Simulation summary

(0001)-oriented wurtzite Al0.67Sc0.33N between short-circuited vanadium-terminated VN(111) electrodes, film thickness 8 cation layers, ordered zigzag chains of the minor cation, B1-VN constrained to the film's in-plane lattice, abrupt junctions, one domain, polarization away from the junction considered by r2SCAN+rVV10 (remark: not checked against measurements; an electrode reconstructed) -> density of atomic contacts across the interface between film-side Sc and electrode-side V 14.5 per nm², minimum distance between Sc in the film and V in the electrode 2.61 angstrom, average Sc(film)–V(electrode) contact distance 3.10 angstrom